Calculated properties

Within DFT (PBEsol), an SnS-type monolayer of PbSnSeTe (Sn and Te above, Pb and Se below) (relaxed from a polar start) (remark: not checked against measurements; it has no polar well) is found to have a VBM relative to the vacuum level above of -4.183 eV.

Within optB86b-vdW, an untwisted (0°) GaSe bilayer with AbbA BccB interlayer registry (layers pressed together at 2 GPa, registry given from bottom to top, anions as capital letters) (remark: not checked against measurements) is found to have a VBM relative to the vacuum level above of -5.514 eV and an E_CBM − E_vac (top side) of -4.202 eV.

Within r2SCAN+rVV10, monolayer ZrSe2 on a polar monolayer of α-In2Se3-type Al2Se3 (1×1 on 1×1 cells, the polar layer strained to fit, the polar layer's dipole away from ZrSe2, which lies on its sixfold side) (remark: not checked against measurements) is found to have a vacuum-aligned VBM at Γ (upper-side vacuum) of -6.012 eV, a layer-resolved VBM weight (layer 1, numbered bottom to top) of 0.00 %, a layer-resolved VBM weight (layer 2, numbered bottom to top) of 100 %, a CBM energy at the M point referenced to the top-surface vacuum level of -5.192 eV, a layer-projected weight of the conduction band minimum (CBM) on layer 1 from the bottom of 4 % and a layer-projected weight of the conduction band minimum (CBM) on layer 2 from the bottom of 96 %.

Within r2SCAN+rVV10, a bilayer of GaSe-type Ga2SeTe (Te-Ga-Ga-Se from the bottom) on ZrSe2 in AbC BccB stacking (sites lettered from the bottom, anions in capitals, strained to a common lattice) (remark: not checked against measurements; rough, as the gap is nearly or fully closed) is found to have a vacuum-aligned VBM at Γ (upper-side vacuum) of -5.455 eV, a layer-resolved VBM weight (layer 1, numbered bottom to top) of 0.00 %, a layer-resolved VBM weight (layer 2, numbered bottom to top) of 100 %, a CBM energy at the M point referenced to the top-surface vacuum level of -5.394 eV, a layer-projected weight of the conduction band minimum (CBM) on layer 1 from the bottom of 99 % and a layer-projected weight of the conduction band minimum (CBM) on layer 2 from the bottom of 1 %.